Computed values

At the r2SCAN+rVV10 level, C14H14N2O2S (#2) shows a [1−11] hole mass of 3.2 m_0. According to DFT (r2SCAN), Sr2Au4Sn3Bi (#115) has a hyperbolic window width of 0.00 eV and an average interband ε₂ between 800 and 2500 nm of 36. At the r2SCAN shifted to the HSE06 gap level, Na2SiO3 (#36) shows a static index of refraction (electronic only) of 1.51, a clamped-ion dielectric permittivity ε(∞) of 2.29, a n at 589 nm of 1.53, a static electronic birefringence of 0.013, a Δn at 589 nm of 0.014 and an Abbe number of 64. In experiments on it, the refractive index is 1.52 (298 K, solid). At the r2SCAN+U level, CaZnMnF6 (#163) shows a spacing between the uppermost valence band and the next one of like spin of 0.00 eV. According to DFT (r2SCAN), Sc4RhPd2Zn (#166) has a C11 of 171 GPa, a C12 of 89.3 GPa, a C13 of 83.5 GPa, a C33 of 176 GPa, a C44 of 45.3 GPa and a C14 of -1.8 GPa. At the DFT (r2SCAN) level, Ag4Bi2O5 (#52) shows an electron effective mass of 1.30 m_0. According to DFT (r2SCAN), Cs3Sm(PO4)2 (#164) has an ab-plane effective electron mass of 0.68 m_0 and an electron effective mass along [001] of 0.66 m_0. According to DFT (r2SCAN), K2PdH4 (#139) has a C11 of 27.1 GPa, a C12 of 9.7 GPa, a C13 of 10.2 GPa, a C33 of 33.4 GPa, a C44 of 7.7 GPa and a C66 of 7.8 GPa.